First-principles data

Si dangling bond with two C back-bonds and one N back-bond near the nitridated SiO2/4H-SiC(11-20) interface, 0.6 Å into the 4H-SiC from interface 2, total charge 0, reaction: Si-H + HF → Si-F + H2 by HISS + transition-state theory with a kT/h prefactor (remark: one path at one site in one model; not checked against measurements) -> log10 of the ZPE-corrected forward rate constant in s⁻¹ at 125 °C -4.8, log10 of the ZPE-corrected forward rate constant in s⁻¹ at 400 °C 2.6, base-10 logarithm of the reverse rate constant (s⁻¹) including zero-point energy at 125 °C -13.8, base-10 logarithm of the reverse rate constant (s⁻¹) including zero-point energy at 400 °C -2.6
SiO2 on Si(001) (model 2), Si dangling bond (backed by three Si, a centre of the Pb family) near the interface, 1.2 Å into the Si from interface 2, total charge 0, reaction: Si-H + HF → Si-F + H2 by HISS + transition-state theory with a kT/h prefactor (remark: one path at one site in one model; more than one step, with one saddle converged; not checked against measurements) -> log10 of the ZPE-corrected forward rate constant in s⁻¹ at 125 °C -8.0, log10 of the ZPE-corrected forward rate constant in s⁻¹ at 400 °C 0.8